Simulation summary

PET-OMAD-S (machine-learned potential) gives Hg2MgSeTe2 (100) (space group No. 119) (6.9 Å film) a surface energy σ of 0.2 J m-2. SevenNet-0 (machine-learned potential) gives the (10-10) surface of MoP (space group P63/mmc) (5.5 Å film) a surface energy σ of 1.1 J m-2. DFT-PBEsol gives NiAs-type IrSn (11-20) (space group No. 194) (8.1 Å film) (remark: doubtful: it includes the strain energy of another functional's geometry) a surface energy σ of 1.6 J m-2. DFT-PBEsol gives Ta2VC3 (110) (space group No. 139) (8.7 Å film) a surface energy σ of 1.7 J m-2. r²SCAN+rVV10 gives the (110) surface of LaPtGe (space group I41md) (7.6 Å film) (remark: doubtful: it includes the strain energy of another functional's geometry) a surface energy σ of 1.3 J m-2. DFT (LDA) predicts that the (010) surface of Ni2GeSi (space group P21/m) (5.1 Å film) (remark: doubtful: it includes the strain energy of another functional's geometry) has a surface energy σ of 1.9 J m-2. DFT-PBE predicts that Cs3OCl (010) (space group No. 62) (4.5 Å film) has a surface energy σ of 0.1 J m-2. PBE+D3 predicts that MgZnO2 (110) (space group No. 123) (10.6 Å film) (remark: doubtful: it includes the strain energy of another functional's geometry) has a surface energy σ of 1.2 J m-2. DFT-PBEsol predicts that TiGeO4 (001) (space group No. 88) (5.1 Å film) (remark: doubtful: the cells may differ in a second way, such as a distortion that only some of them made, so their differences needn't come from the stated change) has a surface energy σ of 0.6 J m-2. SevenNet-l3i5 (machine-learned potential) predicts that 2H-AlP (11-20) (7.8 Å film) has a surface energy σ of 0.8 J m-2. PW91 gives the (100) surface of HfSnO4 (space group Cmmm) (13.6 Å film) (remark: doubtful: it includes the strain energy of another functional's geometry) a surface energy σ of 0.9 J m-2. r²SCAN+D3(BJ)+SOC predicts that Sn5C4Ge (11-20) (space group No. 160) (7.5 Å film) (remark: doubtful: it includes the strain energy of another functional's geometry) has a surface energy σ of 1.3 J m-2. r²SCAN+rVV10 gives CuAu-type NaBi (101) (8.5 Å film) (remark: doubtful: it includes the strain energy of another functional's geometry) a surface energy σ of 0.4 J m-2. PET-OMAD-S (machine-learned potential) predicts that La2SnS5 (100) (space group No. 55) (11.9 Å film) has a surface energy σ of 0.2 J m-2. MACE-MPA-0 (machine-learned potential) predicts that the (110) surface of CoNiIn2 (space group P4/mmm) (4.3 Å film) has a surface energy σ of 1.0 J m-2. DFT-PBE predicts that SrFe2As2 (101) (space group No. 139) (11.3 Å film) (remark: doubtful) has a surface energy σ of 0.9 J m-2.